Simulation summary

| formula | symmetry | method | remark | energy of mixing ΔE$_{mix}$ (reference states: HfZrTiS$_6$ and HfZrTiTe$_6$, both in space group P312) [meV per atom] |
|---|---|---|---|---|
| HfZrTiTe$_5$S | P1, #1 | DFT (LDA) | doubtful: it includes the strain energy of another functional's geometry | 11.74 |
| HfZrTiTe3S3 | P1 | DFT (LDA) | doubtful: it includes the strain energy of another functional's geometry | 14.86 |